Computed values

- 4H-silicon carbide, complex formed by a nitrogen interstitial and a titanium atom occupying a silicon lattice site, 4H polytype, charge -1, on the Si site with 4 C at 1.88 to 1.89 Å and the C site with 4 Si at 1.88 to 1.90 Å, atom: Ti with 1 N at 1.83 Å and 4 C at 2.03 to 2.10 Å, part of the defect: HSE06 ΔSCF on r2SCAN geometries (remark: such values missed their lab check, which had only other elements) core-level Ti 2p binding-energy shift (relative to Ti on Si's site at charge 0) -1.40 eV